According to LAK with a full core hole on r2SCAN geometries, an O atom (neighbours Ga at 1.84 Å (which has 4 O), In at 2.09 Å (4 O), In at 2.14 Å (5 O); 2.75 Å from the defect) at an O vacancy (charge +2; the missing O was bonded to 2 In and 1 Ga; nearest metals In at 2.1 Å, In at 2.3 Å, Ga at 2.7 Å, Ga at 3.3 Å and Ga at 3.9 Å) in amorphous InGaZnO4 of low density (4.75 g/cm³) (1 eV broadening, energy scale calibrated to ZnO's measured peak) (remark: not checked against measurements; a learned potential made the glass) has a peak cross-section of the O K-edge absorption (1st of 4 peaks) of 0.83 Mb, a peak cross-section of the O K-edge absorption (2nd of 4 peaks) of 0.75 Mb, a peak cross-section of the O K-edge absorption (3rd of 4 peaks) of 0.79 Mb and a peak cross-section of the O K-edge absorption (4th of 4 peaks) of 0.42 Mb.
According to LAK with a full core hole on r2SCAN geometries, an O atom (neighbours Zn at 1.96 Å (which has 4 O), Zn at 1.98 Å (4 O), In at 2.08 Å (5 O), In at 2.51 Å (6 O)) in amorphous indium gallium zinc oxide with an atomic ratio of In:Ga:Zn = 2:1:3 (pristine, quenched model 2, 1 eV broadening, energies calibrated against the measured ZnO peak) (remark: not checked against measurements; a learned potential made the glass) has a peak cross-section of the O K-edge absorption (1st of 3 peaks) of 0.94 Mb, a peak cross-section of the O K-edge absorption (2nd of 3 peaks) of 0.85 Mb and a peak cross-section of the O K-edge absorption (3rd of 3 peaks) of 0.38 Mb.
At the LAK with a full core hole on r2SCAN geometries level, an O atom (neighbours Ga at 1.84 Å (which has 4 O), Ga at 1.87 Å (4 O), Ga at 1.97 Å (5 O); 3.14 Å from the defect) at an O vacancy (charge +2; the missing O was bonded to 3 Ga; nearest metals Ga at 1.5 Å, Ga at 2.0 Å, Ga at 2.8 Å, Ga at 3.0 Å and Ga at 3.4 Å) in amorphous Ga-Zn oxide (Ga:Zn = 5:1) (1 eV broadening, energy scale calibrated to ZnO's measured peak) (remark: not checked against measurements; a learned potential made the glass) shows a peak cross-section of the O K-edge absorption (1st of 3 peaks) of 1.07 Mb, a peak cross-section of the O K-edge absorption (2nd of 3 peaks) of 0.94 Mb and a peak cross-section of the O K-edge absorption (3rd of 3 peaks) of 0.93 Mb.
At the r2SCAN with a full core hole level, an O atom (neighbours In at 2.13 Å (which has 5 O), In at 2.29 Å (5 O), In at 2.32 Å (6 O), In at 2.33 Å (5 O); 2.4 Å from the defect) at an O vacancy (charge 0; the missing O was bonded to 3 In; nearest metals In at 1.9 Å, In at 1.9 Å, In at 2.5 Å, In at 3.0 Å and Ga at 3.4 Å) in amorphous indium gallium zinc oxide with an atomic ratio of In:Ga:Zn = 3:2:1 (broadened by 1 eV, energy scale aligned to the experimental peak of ZnO) (remark: not checked against measurements; a learned potential made the glass) shows a peak cross-section of the O K-edge absorption (1st of 5 peaks) of 1.21 Mb, a peak cross-section of the O K-edge absorption (2nd of 5 peaks) of 0.60 Mb, a peak cross-section of the O K-edge absorption (3rd of 5 peaks) of 0.59 Mb, a peak cross-section of the O K-edge absorption (4th of 5 peaks) of 0.58 Mb and a peak cross-section of the O K-edge absorption (5th of 5 peaks) of 0.37 Mb.
According to r2SCAN with half a core hole, the mean spectrum of 8 random O atoms in a-In-Zn-O (cation ratio In:Zn = 5:1) (pristine, quenched model 7, 1 eV broadening, energies calibrated against the measured ZnO peak) (remark: not checked against measurements; a learned potential made the glass) has a peak cross-section of the O K-edge absorption (1st of 2 peaks) of 1.01 Mb and a peak cross-section of the O K-edge absorption (2nd of 2 peaks) of 0.82 Mb.
At the r2SCAN with a full core hole level, an O atom (neighbours Ga at 2.13 Å (which has 6 O), In at 2.14 Å (6 O), In at 2.18 Å (7 O), In at 2.23 Å (6 O)) in amorphous In-Ga oxide (In:Ga = 2:1) (defect-free, quenched sample 2, 1 eV broadening, energy scale calibrated to ZnO's measured peak) (remark: not checked against measurements; a learned potential made the glass) shows a peak cross-section of the O K-edge absorption (1st of 3 peaks) of 1.02 Mb, a peak cross-section of the O K-edge absorption (2nd of 3 peaks) of 0.91 Mb and a peak cross-section of the O K-edge absorption (3rd of 3 peaks) of 0.84 Mb.
According to r2SCAN with half a core hole, an O atom (neighbours Ga at 1.83 Å (which has 4 O), Ga at 1.88 Å (5 O), Ga at 1.95 Å (5 O)) in amorphous In-Ga-Zn oxide (In:Ga:Zn = 1:4:1) (defect-free, quenched sample 4, 1 eV broadening, energy scale calibrated to ZnO's measured peak) (remark: not checked against measurements; a learned potential made the glass) has a peak cross-section of the O K-edge absorption (1st of 2 peaks) of 0.74 Mb and a peak cross-section of the O K-edge absorption (2nd of 2 peaks) of 1.03 Mb.
At the LAK with a full core hole on r2SCAN geometries level, an O atom (neighbours Zn at 1.90 Å (which has 3 O), Zn at 2.01 Å (4 O), Zn at 2.02 Å (4 O), Zn at 2.04 Å (4 O); 2.41 Å from the defect) at an O vacancy (charge +2; the missing O was bonded to 4 Zn; nearest metals Zn at 1.9 Å, Zn at 2.1 Å, Zn at 2.4 Å, Zn at 2.9 Å and Zn at 2.9 Å) in a-In-Zn-O (cation ratio In:Zn = 1:3) (broadened by 1 eV, energy scale aligned to the experimental peak of ZnO) (remark: not checked against measurements; a learned potential made the glass) shows a peak cross-section of the O K-edge absorption (1st of 4 peaks) of 0.99 Mb, a peak cross-section of the O K-edge absorption (2nd of 4 peaks) of 0.49 Mb, a peak cross-section of the O K-edge absorption (3rd of 4 peaks) of 0.51 Mb and a peak cross-section of the O K-edge absorption (4th of 4 peaks) of 0.41 Mb.
At the r2SCAN with half a core hole level, an O atom (neighbours Ga at 1.98 Å (which has 5 O), In at 2.13 Å (5 O), Ga at 2.14 Å (6 O), In at 2.22 Å (6 O)) in a-In-Ga-O (cation ratio In:Ga = 1:2) (pristine, quenched model 2, 1 eV broadening, energies calibrated against the measured ZnO peak) (remark: not checked against measurements; a learned potential made the glass) shows a peak cross-section of the O K-edge absorption (1st of 2 peaks) of 0.99 Mb and a peak cross-section of the O K-edge absorption (2nd of 2 peaks) of 1.14 Mb.
At the r2SCAN with half a core hole level, an O atom (neighbours Ga at 1.81 Å (which has 4 O), Zn at 1.96 Å (4 O), In at 2.02 Å (5 O)) in amorphous indium gallium zinc oxide with an atomic ratio of In:Ga:Zn = 1:1:2 (pristine, quenched model 8, 1 eV broadening, energies calibrated against the measured ZnO peak) (remark: not checked against measurements; a learned potential made the glass) shows a peak cross-section of the O K-edge absorption (1st of 2 peaks) of 0.59 Mb and a peak cross-section of the O K-edge absorption (2nd of 2 peaks) of 1.09 Mb.
At the r2SCAN with a full core hole level, an O atom (neighbours Ga at 1.90 Å (which has 4 O), Ga at 1.91 Å (4 O), Zn at 1.97 Å (4 O), Zn at 2.14 Å (5 O)) in a-Ga-Zn-O (cation ratio Ga:Zn = 2:1) (pristine, quenched model 6, 1 eV broadening, energies calibrated against the measured ZnO peak) (remark: not checked against measurements; a learned potential made the glass) shows a peak cross-section of the O K-edge absorption (1st of 3 peaks) of 1.43 Mb, a peak cross-section of the O K-edge absorption (2nd of 3 peaks) of 0.95 Mb and a peak cross-section of the O K-edge absorption (3rd of 3 peaks) of 0.37 Mb.
According to r2SCAN with a full core hole, an O atom (neighbours In at 2.13 Å (which has 6 O), In at 2.14 Å (6 O), In at 2.21 Å (6 O)) in amorphous indium gallium zinc oxide with an atomic ratio of In:Ga:Zn = 4:1:1 (pristine, quenched model 1, 1 eV broadening, energies calibrated against the measured ZnO peak) (remark: not checked against measurements; a learned potential made the glass) has a peak cross-section of the O K-edge absorption (1st of 2 peaks) of 1.04 Mb and a peak cross-section of the O K-edge absorption (2nd of 2 peaks) of 0.83 Mb.